Simulation summary

crystal & space group & functional & result & experiment \\
\hline
ordered TlTe$_{0.5}$S$_{1.5}$ & Pnma, no. 62 & r2SCAN+rVV10 & energy of formation -0.28 eV per atom & - \\
Hf$_{3}$CoCu$_{2}$Al$_{3}$ & P$\bar{6}$2m, no. 189 & r2SCAN meta-GGA & net moment 0.00 μB per atom & - \\
L12 Pd$_{3}$Sn & Pm$\bar{3}$m, no. 221 & r2SCAN meta-GGA & energy of formation -0.50 eV per atom & - \\
RbMn$_{4}$AsSe$_{3}$ & Cm, no. 8 & r2SCAN+rVV10 & volume 25.2 Å³ per atom & - \\
cobalt(III) oxyhydroxide & Fdd2, no. 43 & r2SCAN meta-GGA & density 5.61 g/cm³; energy above competing phases 11 meV/atom; cohesive energy 4.42 eV/atom & CoO(OH) (R-3m): density 4.6 g/cm³ \\
Ag$_{2}$HgS$_{2}$ & C2/m, no. 12 & an optimally tuned hybrid (PBE-based, with a spin-orbit correction) & computed excess of the least direct gap over the band gap, by the optimally tuned hybrid 0.11 eV & - \\
KInTe$_{2}$ & I$\bar{4}$2d, no. 122 & DFT (PBE) & density 3.97 g/cm³; energy above competing phases 36 meV/atom; cohesive energy 2.67 eV/atom & - \\
KNaFeO(PO$_{4}$) & P2$_{1}$/m, no. 11 & HSE06 hybrid DFT & computed band gap 4.45 eV & - \\